Simulation summary

a Si dangling bond (backed by two O and one Ge) near the interface of SiO2 on Ge(001), 1.1 Å into the amorphous SiO2 from interface 2, total charge 0, reaction: Si• + HCl → Si-Cl + H by RPBE (remark: one path at one site in one model; the products have a lower arrangement; not checked against measurements) → barrier height for the reverse reaction 0.10 eV, ΔE = E_final − E_initial 0.22 eV
orthorhombic Si₂N₂O (disilicon dinitride oxide) (Cmc2₁), Fe interstitial (Feᵢ), most stable configuration on the diffusion path by r2SCAN meta-GGA (remark: the supercell may bias an open shell's anisotropy; not checked against measurements) → algebraically smallest eigenvalue of Pij, the elastic dipole tensor, in the +2 charge state with EF at the valence-band edge (positive if the crystal expands) -12.5 eV, second-largest principal value of the elastic dipole tensor Pij at q = +2 with the Fermi level at the valence band edge (positive sign for expansion) -11.0 eV, P_max(q = +2, EF = E_VBM), largest eigenvalue of the elastic dipole tensor (positive = expansion) -7.6 eV
In-Ga-Zn oxide (amorphous, 3:1:1 metal atomic ratio), Zn atom (bonded to 4 O; 3.49 Å from the defect) at interstitial H (charge -1; as H on metal; nearest metals Zn at 1.6 Å, In at 1.9 Å, In at 2.3 Å, Zn at 3.0 Å and Zn at 3.5 Å) by LAK on r²SCAN geometries (remark: such values missed their lab check; a learned potential made the glass; usually not the lowest form at this charge) → ⁶⁷Zn C_Q -15.9 MHz
Si3Ge (P-4m2) with Te on 3.12% of the Ge sites (3.8×10²⁰ cm⁻³), ordered alloy, periodic array of neutral dopants, at the undoped r2SCAN lattice by r2SCAN meta-GGA (remark: not checked against measurements) → spin-orbit-induced change in the band-filling energy EF − Ec of the undoped host at equivalent rigid-band electron doping 0.000 eV
gaseous Ru(EtCp)Et(CO), name: carbonyl(ethyl)(ethylcyclopentadienyl)ruthenium by G0W0@ωB97X-D3(BJ)//ωB97X-D3(BJ) (remark: not checked against measurements) → BE of occupied level 13 (levels counted from the highest, degeneracies grouped) 14.6 eV, BE of occupied level 14 (levels counted from the highest, degeneracies grouped) 14.6 eV, BE of occupied level 15 (levels counted from the highest, degeneracies grouped) 14.8 eV, BE of occupied level 16 (levels counted from the highest, degeneracies grouped) 15.6 eV, BE of occupied level 17 (levels counted from the highest, degeneracies grouped) 16.9 eV, BE of occupied level 18 (levels counted from the highest, degeneracies grouped) 17.8 eV
diamond-cubic germanium (Fd3̄m), defect pair of B on a lattice site and P on a lattice site (B_Ge–P_Ge), at the measured lattice, charge 0, C3v symmetry, local vibrational mode: the 4th highest of 4 by r2SCAN meta-GGA → mode KE fraction on one Ge at 2.18 Å from defect B (2nd highest of 3 values) 0.03, mode KE fraction on one Ge at 2.18 Å from defect B (3rd highest of 3 values) 0.03, angular deviation from ⟨111⟩ of the motion of the phosphorus atom in the defect 0 °
gallium zinc oxide (amorphous, 1 Ga per 2 Zn), Zn atom (bonded to 5 O; 3.84 Å from the defect) at an O vacancy (charge 0; the missing O was bonded to 1 Ga and 3 Zn; nearest metals Zn at 1.4 Å, Ga at 1.7 Å, Zn at 1.9 Å, Zn at 2.4 Å and Zn at 3.4 Å) by HSE06 on r²SCAN geometries (remark: such values missed their lab check; a learned potential made the glass) → ⁶⁷Zn C_Q -24.3 MHz
gallium zinc oxide (amorphous, 1 Ga per 1 Zn), O atom (bonded to 1 Ga and 2 Zn; to 2 Ga and 1 Zn without the defect; 3.76 Å from the defect) at interstitial H (charge +1; as a hydroxyl; nearest metals Ga at 2.4 Å, Zn at 2.6 Å, Zn at 2.9 Å, Ga at 3.2 Å and Zn at 3.2 Å) by r2SCAN meta-GGA (remark: not checked against measurements; a learned potential made the glass; includes a lasting rearrangement of the glass; without the cell's charged background, about 0.2 eV higher per unit of positive charge; with the core hole its sign may differ) → initial-state ΔBE(O 1s) vs. the O mean in the defect-free film -0.61 eV, initial-state contribution to the O 1s binding energy shift, referenced to the same atom with no defect present -0.44 eV
Ti2AlN (P63/mmc), Ir migration by the vacancy mechanism, on Al's site, paired with a vacancy of Al by RPBE on r²SCAN geometries (remark: not checked against measurements) → binding energy of the solute–vacancy pair (positive values mean binding) 0.03 eV
interstitial H near the interface of SiO2 on 4H-SiC(11-20), 4.3 Å into the amorphous SiO2 from interface 1, bonded to 1 O at charge +1, bonded to 1 Si at charge -1, Fermi level at the VBM of 4H-SiC, against H2 molecules by HISS (remark: one site in one model; not converged with the cell's size; not checked against measurements) → E_f (q = +1) -1.31 eV
amorphous InGaZnO4 of low density (4.75 g/cm³), O atom (bonded to 3 Ga; 2.52 Å from the defect) at an O vacancy holding one H (charge +1; as H on metal; the missing O was bonded to 2 In and 1 Ga; nearest metals Ga at 1.7 Å, In at 2.2 Å, In at 2.3 Å, Ga at 3.0 Å and Zn at 3.1 Å) by r2SCAN meta-GGA (remark: not checked against measurements; a learned potential made the glass; without the cell's charged background, about 0.2 eV higher per unit of positive charge; with the core hole its sign may differ) → initial-state ΔBE(O 1s) vs. the O mean in the defect-free film 0.31 eV, initial-state contribution to the O 1s binding energy shift, referenced to the same atom with no defect present -0.44 eV
Sb diffusion along the coincidence interface of Rh(111) with Al-terminated α-Al₂O₃(0001), 3:1 surface unit cells, twist angle 30°, in-plane strain in Al₂O₃ of -2.2% and -2.2% by GGA-PBEsol (remark: the same calculation in r2SCAN missed its lab check; an idealized interface; the cell's two interfaces act on each other across the thin layer) → vacancy-mediated migration barrier of substitutional Sb on Rh sites along [1̄01], as an Sb–vacancy pair 2.11 eV, vacancy-mediated migration barrier of substitutional Sb on Rh sites along [12̄1], as an Sb–vacancy pair 2.11 eV
non-crystalline HfO₂ layer over a non-crystalline In₂O₃ underlayer, O atom (bonded to 3 Hf at 2.15 to 2.60 Å and 1 In at 2.18 Å; 2.3 Å from the defect's centre; 0.4 Å into the amorphous HfO2 from the interface) at an O vacancy (charge +2; at the interface) in a stack by PBEsol ΔSCF on HSE06 geometries (remark: atoms' shifts narrowly missed their lab check; one small model of the interface; includes a wider rearrangement of the stack; includes this model's interface dipole) → O 1s chemical shift from the average binding energy in the bulk-like region of the amorphous In₂O₃ in the absence of the defect 0.37 eV, oxygen 1s chemical shift excluding final-state screening, referred to the average photoemission line inside the amorphous In₂O₃ film without the defect 0.25 eV, screening contribution to the O 1s binding-energy shift with respect to the average inside the a-In₂O₃ without the defect 0.12 eV
perovskite CaTiO3 with 1 Pb for Ca in 8 formula units, stress-free, space group Pm, pseudocubic axes a ≤ b ≤ c, single domain at 0 K and fixed strain by DFT-LDA (remark: the same calculation in r2SCAN+rVV10 missed its lab check; the perovskite cell's tilts and polarity may come from its cation order; the cell is polar, so this may be a frozen ferroelectric's response; r2SCAN+rVV10 overestimates undoped CaTiO3's permittivity) → lowest eigenvalue of ε(0) 159, middle eigenvalue of the static dielectric tensor 213, static relative permittivity εr (maximum principal value) 303
amorphous Ga-Zn oxide (Ga:Zn = 1:5), Ga atom (bonded to 4 O; 3.70 Å from the defect) at interstitial H (charge -1; as H on metal; nearest metals Zn at 1.6 Å, Zn at 1.7 Å, Zn at 2.5 Å, Zn at 3.0 Å and Ga at 3.0 Å) by r2SCAN meta-GGA (remark: such values missed their lab check; a learned potential made the glass; usually not the lowest form at this charge; includes a lasting rearrangement of the glass) → gallium-71 quadrupolar coupling C_Q -12.6 MHz, quadrupolar asymmetry parameter ηQ 0.42
non-crystalline Al₂O₃ layer over a non-crystalline In₃GaZn₂O₈ underlayer, O atom (bonded to 2 Al at 1.77 to 1.79 Å and 1 In at 2.18 Å; 2.6 Å from the defect's centre; 2.2 Å into the amorphous Al2O3 from the interface) at an O vacancy (charge +2; 1.2 Å into the amorphous Al2O3 from the interface) in a stack by HSE06 ΔSCF (remark: atoms' shifts narrowly missed their lab check; one small model of the interface; includes a wider rearrangement of the stack) → O 1s chemical shift from the average binding energy in the bulk-like region of the amorphous Al₂O₃ in the absence of the defect -0.16 eV
reaction Rh(MeCp)(chd)* → Rh(cyclo[CH2CHCHCHCHCH])(MeCp)* + H* on Rh(111) precovered with 7.6 O per nm², 1.57 nm² cell, chd: 1,3-cyclohexadiene by RPBE//rev-vdW-DF2 (remark: the layer has a lower arrangement that the search missed; the layer rearranges into a higher form than its reference, and a lower one may exist; the search may have missed a lower arrangement of the layer; any barrier to entering the layer is left out) → energy of the activated complex relative to the reactant in the gas phase 0.97 eV
amorphous form of Ga₂O₃, O atom (bonded to 3 Ga; 3.74 Å from the defect) at interstitial H (charge +1; as a hydroxyl; nearest metals Ga at 2.4 Å, Ga at 2.5 Å, Ga at 2.7 Å, Ga at 3.0 Å and Ga at 3.5 Å) by HSE06 on r²SCAN geometries (remark: such values missed their lab check; a learned potential made the glass; includes a lasting rearrangement of the glass) → electric quadrupole coupling constant C_Q of the O-17 nucleus 2.84 MHz
hexagonal lanthanum oxide, defect pair of substitutional Y on the La site and the O vacancy (Y_La–V_O), charge-state-specific ground-state geometry by HSE06 hybrid DFT (remark: the supercell may bias an open shell's anisotropy; not checked against measurements) → CTL (+1/0) referenced to the valence band edge, cell volume changed hydrostatically by -1.5% 4.179 eV, CTL (+1/0) referenced to the valence band edge, cell volume changed hydrostatically by +1.5% 4.132 eV, CTL (+1/0) referenced to the valence band edge, -2% in-plane biaxial strain on (001) 4.088 eV, CTL (+1/0) referenced to the valence band edge, +2% in-plane biaxial strain on (001) 4.120 eV, defect level E(+1/0) − Ev in the most stable orientation, uniaxially stressed along [100] to -1% strain 4.123 eV, defect level E(+1/0) − Ev in the most stable orientation, uniaxially stressed along [100] to +1% strain 4.144 eV
amorphous In-Zn oxide (In:Zn = 5:1), O atom (of a hydroxyl; neighbours Zn at 2.06 Å (which has 4 O), In at 2.23 Å (6 O), In at 2.28 Å (5 O); H at 0.982 Å; 0.98 Å from the defect) at interstitial H (charge +1; as a hydroxyl; nearest metals In at 2.4 Å, Zn at 2.5 Å, In at 2.6 Å, Zn at 2.9 Å and In at 3.2 Å) by r²SCAN with a full core hole (remark: such values missed their lab check; a learned potential made the glass) → chemical shift of the O K absorption edge onset vs. the same atom with the defect absent 1.89 eV, defect-induced shift of the same atom's O K-edge absorption centroid 0.86 eV
m-hafnium oxide, defect pair of substitutional S on the O site and the H interstitial (S_O–Hᵢ), O site type: 3 × Hf at mean 2.08 Å, spin polarization 1 μB at q = 0 and 0 μB at q = -1 by HISS (remark: one charge is never the lowest (negative U); such values missed their lab check) → structural relaxation energy of the q = 0 state from the atomic positions of the q = -1 state 1.67 eV, HR factor, q = 0, starting at the q = -1 geometry 56, ħω_eff, charge state q = 0, along the 0/-1 configuration coordinate 26 meV, structural relaxation energy of the q = -1 state from the atomic positions of the q = 0 state 2.10 eV, HR factor, q = -1, starting at the q = 0 geometry 65, ħω_eff, charge state q = -1, along the 0/-1 configuration coordinate 29 meV
surface step SiCl₄* → SiCl₃* + Cl* on the Ni termination of δ-Ni₂Si(100) (cell axes b < a < c) covered beforehand with 2.9 CH₂CHCH₂ per nm², A = 1.05 nm² by optB88-vdW//rev-vdW-DF2 (remark: the same calculation in rev-vdW-DF2 missed its lab check on clean surfaces' barriers; the layer rearranges into a higher form than its reference, and a lower one may exist) → activation energy from the adsorbed reactant 1.01 eV, energy of the activated complex relative to the reactant in the gas phase 0.35 eV
cubic ordered AlSb₀.₁₂₅As₀.₈₇₅ (F4̄3m), substitutional Nb on the Al site (Nb_Al), ordered-alloy host, Wyckoff position 16e, coordinated by 4 As atoms (mean bond length 2.48 Å), elemental reservoirs by r²SCAN with HSE06 band edges (remark: not checked against measurements) → ΔHf (EF = E_VBM + Eg/2) 1.98 eV, defect charge state q (EF at midgap) 0.00 e
cubic PtAl₂ (platinum dialuminide) (Fm3̄m), P bound to the Al vacancy, P coordinated by 4 Pt and 6 Al, vacancy formation energy included, P from PH₃ releasing H₂, removed Al referenced to elemental Al by r²SCAN+rVV10 on rescaled r²SCAN geometries (remark: not checked against measurements) → energy of solution ΔE_sol (ZPE not included) 0.70 eV, E_sol incl. r2SCAN ZPE 0.50 eV